{"compound": "PdFe2Te4", "space_group": "C2/m", "method": "PET-OMat-S (machine-learned potential)", "arithmetic mean of the Voigt and Reuss shear moduli [GPa]": 19.95, "VRH Young's modulus [GPa]": 53.08, "Poisson's ratio (Voigt–Reuss–Hill average)": 0.331, "polycrystalline longitudinal sound velocity [km s⁻¹]": 3.166, "vt (polycrystal) [km s⁻¹]": 1.592, "θD from the mean sound velocity [K]": 189.8}
{"compound": "Al1 Cr2 O6 Sc1", "space_group": "R3, #146", "method": "HSE06 hybrid DFT", "arithmetic mean of the Voigt and Reuss shear moduli [GPa]": 120.8, "VRH Young's modulus [GPa]": 308.6, "C11 [GPa]": 396.1, "C12 [GPa]": 169.6, "C13 [GPa]": 147.9, "C33 [GPa]": 355.8}